{"compound": "TiWC2(10-14) surface", "space_group": "#166", "method": "RPBE", "ΔE_H (RPBE) [eV]": 0.09}
{"compound": "aluminate sodalite Ca4Al6O12S", "method": "r²SCAN", "bulk modulus [GPa]": 95}
{"compound": "Ca4HfO6(10-11) surface", "space_group": "#167", "method": "r²SCAN", "surface energy per unit area [J m-2]": 1.0}
{"compound": "CoNiSi", "space_group": "Pnma", "method": "r²SCAN", "crystallographic density Dx [g/cm3]": 7.58, "energy above the convex hull of competing phases [meV/atom]": 6, "atomisation energy per atom [eV per atom]": 5.08, "density of states at the Fermi energy [per eV per atom]": 0.34}
{"compound": "cadmium selenide", "space_group": "#12", "system": "treated as non-magnetic", "method": "HSE", "E_form [eV per atom]": -0.6, "expt.": "CdSe (α, P63mc): formation enthalpy -143.1 kJ/mol (298 K)"}
{"compound": "Sr2Th3Hf5N10", "space_group": "#12", "method": "GGA-PBEsol", "cell volume per atom [A^3/atom]": 14}
{"compound": "double perovskite calcium orthotellurate(10-1) surface", "method": "r²SCAN", "remark": "perhaps lowered by a distortion", "surface energy per unit area [J m-2]": 1.3}
{"compound": "Ti2ON", "space_group": "#194", "method": "r²SCAN", "cell volume per atom [A^3/atom]": 10}
{"compound": "CuSn2(AsO4)3", "space_group": "#9", "method": "r²SCAN", "crystallographic density Dx [g/cm3]": 4.53, "energy above the convex hull of competing phases [meV/atom]": 55, "atomisation energy per atom [eV per atom]": 4.32}
{"compound": "NbMoTe3I", "space_group": "Pmmn", "method": "r²SCAN+rVV10", "crystallographic density Dx [g/cm3]": 7.22, "energy above the convex hull of competing phases [meV/atom]": 37, "atomisation energy per atom [eV per atom]": 4.06}
{"compound": "Sr16Bi7PdPtSc7O48(110) surface", "space_group": "#1", "method": "r²SCAN", "remark": "may be polar", "surface energy per unit area [J m-2]": 1.2}
{"compound": "Li3CdSbO5", "space_group": "#2", "method": "r²SCAN", "E_form [eV per atom]": -1.8}